Sc4Pt2Cu3 (P-3m1); r2SCAN meta-GGA; field gradient Vzz (Pt): -4.52 ×10²¹ V/m²; field gradient's asymmetry (Pt): 0.00
alpha-quartz SiO2 (P3221), F on O's site next to N on O's site; HSE06 hybrid DFT (remark: F_O–N_O(+1) is lower with its parts further apart); net spin moment (charge +1): 1 μB
lanthanum oxysulphate (#15), substitutional Ca on the La site, optimal growth conditions for forming the defect; r2SCAN with HSE06 band edges (remark: further charges may be stable); formation energy with Fermi level at valence band top (charge +2): -0.66 eV; formation energy with Fermi level at valence band top (charge +1): 0.37 eV
NaCu3F8 (C2/m); HSE06 hybrid DFT; computed band gap: 1.92 eV